| Formula | Case | Functional | Remark | Result |
|---|---|---|---|---|
| amorphous oxide with a metal composition of In:Ga:Zn = 3:2:1 | O atom (bonded to 1 In, 1 Ga and 1 Zn; 2.79 Å from the defect) at an O vacancy (charge 0; the missing O was bonded to 1 Ga and 3 Zn; nearest metals Zn at 1.6 Å, Ga at 1.7 Å, Zn at 2.3 Å, Zn at 2.5 Å and In at 3.2 Å) | DFT-r2SCAN | such values missed their lab check; a learned potential made the glass | C_Q(¹⁷O) 3.93 MHz; electric-field-gradient (EFG) asymmetry η 0.42 |
| amorphous oxide with a metal composition of In:Ga:Zn = 2:3:1 | O atom (bonded to 1 In and 2 Ga; 3.49 Å from the defect) at an O vacancy (charge 0; the missing O was bonded to 1 In and 2 Ga; nearest metals In at 1.6 Å, Ga at 1.8 Å, Ga at 2.1 Å, In at 2.9 Å and In at 3.6 Å) | LAK on r²SCAN geometries | such values missed their lab check; a learned potential made the glass | C_Q(¹⁷O) -3.26 MHz |
| a-In-Ga-O (cation ratio In:Ga = 3:1) | O atom (bonded to 3 In; 3.54 Å from the defect) at interstitial H (charge -1; as H on metal; nearest metals In at 2.0 Å, In at 2.1 Å, In at 2.1 Å, In at 2.4 Å and In at 4.0 Å) | LAK on r²SCAN geometries | such values missed their lab check; a learned potential made the glass; usually not the lowest form at this charge | C_Q(¹⁷O) 3.96 MHz |
| amorphous In-Ga-Zn oxide (In:Ga:Zn = 1:3:6) | O atom (bonded to 1 In, 1 Ga and 1 Zn; 3.30 Å from the defect) at an O vacancy holding one H (charge +1; as H on metal; the missing O was bonded to 4 Zn; nearest metals Zn at 1.8 Å, Zn at 2.1 Å, Zn at 2.7 Å, Zn at 2.8 Å and Ga at 3.5 Å) | DFT-r2SCAN | such values missed their lab check; a learned potential made the glass | C_Q(¹⁷O) 5.05 MHz; electric-field-gradient (EFG) asymmetry η 0.09 |